First-principles data

| Crystal | Functional | Base-10 logarithm of the hole concentration per cm³ | log₁₀(solubility/cm⁻³) | Dopant supersaturation [eV] |
|---|---|---|---|---|
| Li-doped (10^18 cm⁻³) CdTe alloyed with 40% ZnTe and grown at 1000 °C with an anion share of 1 | HSE (33% exact exchange) defect energies in mass action | 18.12 | 20.91 | -0.865 |
| P-doped (10^17.95 cm⁻³) MoS2 alloyed with 15% WS2 and grown at 650 °C with an anion share of 0.67 | HSE06 defect energies in mass action | 16.77 | 17.10 | 0.279 |